First-principles data

cubic YMgPd4 (space group F-43m, no. 216) by DFT-r2SCAN → orbital-resolved DOS at EF for Y 4d (eV⁻¹ per Y atom) 0.32, orbital-resolved DOS at EF for Pd 4d (eV⁻¹ per Pd atom) 0.41
CsCoAsCl6 (space group C2) by r2SCAN+U+rVV10 shifted to the HSE06 gap → refractive index n (λ → ∞) 1.87, ion-clamped dielectric constant 3.50, n(589 nm) 1.93, long-wavelength refractive-index anisotropy 0.034, Δn(589 nm) 0.045, Abbe value 19